Within HSE06 hybrid DFT, a (110) slab of chalcopyrite cadmium germanium arsenide (8.6 Å thick) is found to have an electron affinity (EA) of 4.15 eV. A (11$\bar{2}$0) slab of ordered Ga$_{0.25}$Al$_{0.75}$P$_{0.75}$As$_{0.25}$ [R3m] (3.9 Å thick) was studied in HSE06 hybrid DFT, where its electron affinity (EA) equals 3.51 eV. Within HSE06@PBE, a (001) slab of rock salt zinc(II) oxide (19.2 Å thick) is found to have an electron affinity (EA) of 3.94 eV. When ZnO (P63mc) is measured, the electron affinity is 4.2 eV. An ultrathin sheet of GaGeTe (gallium germanium telluride) [R$\bar{3}$m] (thickness 1 layer) was studied in DFT-LDA, where its electron affinity (EA) equals 4.47 eV. A (0001)-oriented film of Al$_2$O$_3$ (aluminium oxide) (~13 Å thick, outermost Al replaced by Sc) was studied in DFT-LDA, where its electron affinity (EA) equals 1.24 eV. Within GGA-PBEsol, a (001) slab of SnGe$_2$O$_6$ [C2/c] (10.6 Å thick) is found to have an electron affinity (EA) of 6.01 eV. Within GGA-PBEsol, a (11$\bar{2}$0) slab of Be$_3$HgS$_2$Se$_2$ [R3m] (9.1 Å thick) is found to have an electron affinity (EA) of 3.93 eV. Within GGA-PBEsol, a sheet of Si2Ge2H (with Br for the outermost H) is found to have an electron affinity (EA) of 4.96 eV. A (110) slab of MgGeP$_2$ (magnesium germanium phosphide) [I$\bar{4}$2d] (6.2 Å thick) was studied in HSE06@PBE, where its electron affinity (EA) equals 4.51 eV. Within r2SCAN meta-GGA, a (001) slab of Rb$_2$CaH$_4$ [I4/mmm] (21.9 Å thick) is found to have an electron affinity (EA) of 0.60 eV. Within rev-vdW-DF2, an ultrathin sheet of GeSb$_2$STe$_3$ [R3m] (thickness 1 layer) (remark: doubtful) is found to have an electron affinity (EA) of 4.43 eV. A (010) slab of ordered Hf$_{0.5}$Ti$_{0.5}$O$_2$ [Pc] (5.3 Å thick) was studied in optB88-vdW, where its electron affinity (EA) equals 4.48 eV. Within GGA-PBE, a (11$\bar{2}$0) slab of ordered GaP$_{0.5}$As$_{0.5}$ [P3m1] (3.9 Å thick) is found to have an electron affinity (EA) of 3.75 eV. A (11$\bar{2}$0) slab of wurtzite indium(III) antimonide (6.9 Å thick) was studied in DFT-LDA, where its electron affinity (EA) equals 4.44 eV. Measurements on InSb (F-43m) find an electron affinity of 4.59 eV (300 K). The (111) surface of vacancy-ordered double perovskite Cs2SnCl6 [Fm-3m] (6.0 Å film) was studied in HSE06@PBE, where its electron affinity (EA) equals 3.52 eV. A (11$\bar{2}$0) slab of LiBSe$_2$ [P3m1] (3.5 Å thick) was studied in DFT-LDA, where its electron affinity (EA) equals 3.61 eV.